DFT results

Compound	Space group	System	Method	Result
Ti3Fe2Al	P4/mmm	(101) surface, 11.1 Å film	r²SCAN	electronic DOS in a window of about ±0.2 eV centered on the Fermi energy 0.493 states/eV per atom
Mo2BC	Cmcm	-	r²SCAN	electronic DOS in a window of about ±0.2 eV centered on the Fermi energy 0.365 states/eV per atom
Ti₂W₂C₃ (titanium tungsten carbide)	No. 12	-	LDA	electronic DOS in a window of about ±0.2 eV centered on the Fermi energy 0.351 states/eV per atom
Mg₄SnSb (magnesium tin antimonide)	No. 123	-	r²SCAN	electronic DOS in a window of about ±0.2 eV centered on the Fermi energy 0.414 states/eV per atom
Sc-Mn-Cu compound Sc₅MnCu₄	No. 123	(110) surface plane, thickness t = 9.0 Å	BEEF-vdW	electronic DOS in a window of about ±0.2 eV centered on the Fermi energy 1.058 states/eV per atom; spin polarization near the Fermi level -11.92 %; max. atomic spin moment m_s 3.342 Bohr magnetons
Ni-Cu-Sn compound NiCu₂Sn₄	No. 12	(001) surface plane, thickness t = 15.4 Å	r²SCAN	electronic DOS in a window of about ±0.2 eV centered on the Fermi energy 0.376 states/eV per atom
Pt-Ni-Cu compound Pt₄NiCu₄	-	thin film exposing the (001) face, thickness t ≈ 7 Å (ordered-cell indices)	LDA (VWN)	electronic DOS in a window of about ±0.2 eV centered on the Fermi energy 1.077 states/eV per atom
Nb-Mo-Ru compound Nb₆Mo₅Ru	No. 71	(001) surface plane, thickness t = 6.8 Å	HSE06	electronic DOS in a window of about ±0.2 eV centered on the Fermi energy 0.905 states/eV per atom